First-principles data

Formula, Space group, Method, Volume [Å³/atom]
Au2In2Bi, P3m1, DFT (PBEsol), 24.7